Crystal & Space group & Theory & Result \\
\hline
CoMnS$_{2}$ & R$\bar{3}$m, rhombohedral & DFT (PBEsol) & E$_{form}$ -0.33 eV atom⁻¹ \\
BaO$_{7}$Ti$_{2}$Zr & Imma, orthorhombic & SevenNet-0 (machine-learned potential) & wavenumber of the lowest-lying optical phonon at the Brillouin zone centre (negative if imaginary) -227.4 cm⁻¹ \\